Q: What does PET-OMat-S (machine-learned potential) give for RbMg4ScAs4 (space group P2/m) (ε_biax = +3% in the (001) plane, all other strains zero)?
A: The strain energy Es is 14.29 meV per atom and the half-trace of the in-plane stress tensor (compression negative) is 2.940 GPa.